Computed values

Within DFT (r2SCAN), tetragonal Mo2RuCu (P4mm) (on the lattice of Ti2RuCu) is found to have a mean distance to the nearest neighbour of 2.635 Å and a mean distance from the Mo site to its 14 nearest neighbours of 2.849 Å.
Within DFT (PBEsol), NaCl-type zirconium monoboride (Fm-3m) (on the lattice of ZrC) is found to have a mean distance to the nearest neighbour of 2.336 Å and a mean distance from the B site to its 6 nearest neighbours of 2.336 Å.